MgGeF4 (Amm2) / PET-MAD-S 1.6 (machine-learned potential) (remark: without LO-TO splitting) / highest-frequency Γ mode without LO–TO splitting: 431 1/cm
PtCl3I (C2/m), (001) in-plane biaxial strain of -1.2% / rVV10 (remark: without LO-TO splitting) / highest-frequency Γ mode without LO–TO splitting: 301 1/cm
RbO4Cl (I-42m) / r²SCAN (remark: without LO-TO splitting) / highest-frequency Γ mode without LO–TO splitting: 1060 1/cm
In2IBr (P-1) / rVV10 (remark: without LO-TO splitting) / highest-frequency Γ mode without LO–TO splitting: 168 1/cm
LaCu2Pt3 (Cmmm) / MACE-MPA-0 (machine-learned potential) (remark: without LO-TO splitting) / highest-frequency Γ mode without LO–TO splitting: 229 1/cm
HfZrV2Ge2 (I4mm) / MACE-MPA-0 (machine-learned potential) (remark: without LO-TO splitting) / highest-frequency Γ mode without LO–TO splitting: 278 1/cm
HfRu2Ge (P4/mmm) / r²SCAN (remark: without LO-TO splitting) / highest-frequency Γ mode without LO–TO splitting: 237 1/cm
EuSrSb2As2 (Pm) / MACE-MPA-0 (machine-learned potential) (remark: without LO-TO splitting) / highest-frequency Γ mode without LO–TO splitting: 144 1/cm
orthorhombic nickel monogermanide (Pnma), (010) in-plane biaxial strain of -0.8% / r²SCAN (remark: without LO-TO splitting) / highest-frequency Γ mode without LO–TO splitting: 284 1/cm
YGeS (P4/nmm) / MACE-MPA-0 (machine-learned potential) (remark: without LO-TO splitting) / highest-frequency Γ mode without LO–TO splitting: 252 1/cm
Sc3In2N5 (Immm) / r²SCAN (remark: without LO-TO splitting) / highest-frequency Γ mode without LO–TO splitting: 618 1/cm
Sr2Se3 (I41md), pressurized to 1 GPa / PET-OMat-S (machine-learned potential) (remark: without LO-TO splitting) / highest-frequency Γ mode without LO–TO splitting: 226 1/cm
MnPt7 (Fm-3m) / PBEsol (remark: not the ground state; without LO-TO splitting) / highest-frequency Γ mode without LO–TO splitting: 207 1/cm
Be4CdTe5 (I-4m2), ε_[001] = -0.8%, uniaxial / PBEsol (remark: without LO-TO splitting) / highest-frequency Γ mode without LO–TO splitting: 516 1/cm
Fe2GaV (Fm-3m), -2.25% biaxial strain in the (001) plane, other dimensions held / PBEsol (remark: without LO-TO splitting) / highest-frequency Γ mode without LO–TO splitting: 335 1/cm
iron diarsenide (FeAs2) (Pnnm), pressurized to 4 GPa / PBEsol (remark: without LO-TO splitting) / highest-frequency Γ mode without LO–TO splitting: 357 1/cm
PbSi3CGe3 (Pmm2) / HSE06 (remark: without LO-TO splitting) / highest-frequency Γ mode without LO–TO splitting: 763 1/cm
SiAsS (P-1), +2.4% uniaxial strain along [100] / PET-MAD-S 1.6+D3(BJ) (machine-learned potential) (remark: without LO-TO splitting) / highest-frequency Γ mode without LO–TO splitting: 524 1/cm
CaMgGe (P63/mmc) / HISS (remark: without LO-TO splitting) / highest-frequency Γ mode without LO–TO splitting: 311 1/cm
Al4LaY (F-43m) / HSE06 (remark: without LO-TO splitting) / highest-frequency Γ mode without LO–TO splitting: 353 1/cm
Ti3Ir2PdAl3 (P-62m) / PBEsol (remark: without LO-TO splitting) / highest-frequency Γ mode without LO–TO splitting: 372 1/cm
Li5CuO4 (C2/m) / PBEsol (remark: without LO-TO splitting) / highest-frequency Γ mode without LO–TO splitting: 636 1/cm
ordered MoGe0.5Si1.5 (C2) / PBEsol (remark: without LO-TO splitting) / highest-frequency Γ mode without LO–TO splitting: 395 1/cm
strontium trisulfide (SrS3) (Aea2) / PET-OMAD-S (machine-learned potential) (remark: without LO-TO splitting) / highest-frequency Γ mode without LO–TO splitting: 470 1/cm
BaPt (P63/mmc) / MACE-MPA-0 (machine-learned potential) (remark: without LO-TO splitting) / highest-frequency Γ mode without LO–TO splitting: 128 1/cm
ZrTe2S6 (C2/m), (001) in-plane biaxial strain of -3% / PET-OMat-S+D3(BJ) (machine-learned potential) (remark: without LO-TO splitting) / highest-frequency Γ mode without LO–TO splitting: 316 1/cm
La2O2Se (I4/mmm) / r²SCAN (remark: without LO-TO splitting) / highest-frequency Γ mode without LO–TO splitting: 448 1/cm
In7P6Sb (R3m) / GFN1-xTB (tight binding) (remark: without LO-TO splitting) / highest-frequency Γ mode without LO–TO splitting: 350 1/cm
Pd2Ni4ZnCd5 (I4/mmm) / r²SCAN (remark: without LO-TO splitting) / highest-frequency Γ mode without LO–TO splitting: 232 1/cm
Ti2InN (R-3m), on the lattice of Hf2InN / MACE-MPA-0 (machine-learned potential) (remark: without LO-TO splitting) / highest-frequency Γ mode without LO–TO splitting: 448 1/cm
ordered Mg0.4Zn0.6Se (R3m) / PBEsol (remark: without LO-TO splitting) / highest-frequency Γ mode without LO–TO splitting: 325 1/cm
rock salt lead monoselenide, ε_[111] = -1.2%, uniaxial / LDA (remark: without LO-TO splitting) / highest-frequency Γ mode without LO–TO splitting: 62 1/cm; vs measured: unstrained PbSe (Fm-3m): zone-centre TO phonon = 5.4 meV (far-infrared reflection)